Calculated properties

4H-carborundum, B$_{C}$-O$_{C}$ complex, 4H polytype, charge +1, Cs symmetry, local vibrational mode: the only one, mainly a stretch of Si-B by r2SCAN meta-GGA (remark: may lie within the host's longitudinal optical band) -> fraction of the mode's kinetic energy localized on the defect's B atom 0.66, kinetic energy distribution (KED) fraction for one silicon atom 1.85 Å from the defect's boron 0.13, vibration angle of the defect's B atom with respect to the c-axis 83 deg
diamond cubic elemental silicon, N$_{i}$-O$_{i}$ complex, charge +1, Cs symmetry, local vibrational mode: the 2nd highest of 6 by r2SCAN meta-GGA -> fraction of the mode's kinetic energy localized on the defect's N atom 0.69, kinetic energy distribution (KED) fraction for one silicon atom 1.72 Å from the defect's nitrogen 0.19, kinetic energy distribution (KED) fraction for one silicon atom 1.74 Å from the defect's nitrogen 0.08, fraction of the mode's kinetic energy localized on the defect's O atom 0.03, tilt of the defect N atom's oscillation direction away from ⟨100⟩ 24 deg
monoclinic hafnium(IV) oxide [P2$_1$/c], N$_{i}$-N$_{i}$ complex, charge +4, Ci symmetry, local vibrational mode: the 3rd highest of 5, shared by the defect's N and N by r2SCAN meta-GGA -> fraction of the mode's kinetic energy on the other of the two defect N atoms 0.38, KE(N)/KE(mode) for one of the defect's two N atoms 0.38, proportion of the vibrational mode's kinetic energy carried by an O neighbour 1.41 Å away from the N of the defect (greater share of 2 such neighbours) 0.07, mode kinetic energy fraction on O at 1.41 Å from the defect N atom (lower value of 2 such neighbors) 0.07, proportion of the vibrational mode's kinetic energy carried by an O neighbour 1.42 Å away from the N of the defect (greater share of 2 such neighbours) 0.05, mode kinetic energy fraction on O at 1.42 Å from the defect N atom (lower value of 2 such neighbors) 0.05
β-trisilicon tetranitride, Va$_{Si}$-H$_{i}$ complex, charge -3, Cs symmetry, local vibrational mode: the 2nd highest of 2 found about its light atoms, a bend or wag of H across its bond to N by r2SCAN meta-GGA -> fraction of the mode's kinetic energy localized on the defect's H atom 0.54, modal KE fraction (N neighbour, 1.03 Å from defect H) 0.34, vibration angle of the defect's H atom with respect to the c-axis 90 deg
alpha-gallium mononitride, Fe$_{Ga}$-P$_{N}$ complex, charge +1, C3v symmetry, local vibrational mode: the highest of 2, mainly a stretch of Fe-P, in a phonon gap by r2SCAN meta-GGA -> fraction of the mode's kinetic energy localized on the defect's P atom 0.71, kinetic energy distribution (KED) fraction for one iron atom 2.16 Å from the defect's phosphorus 0.21, vibration angle of the defect's P atom with respect to the c-axis 3 deg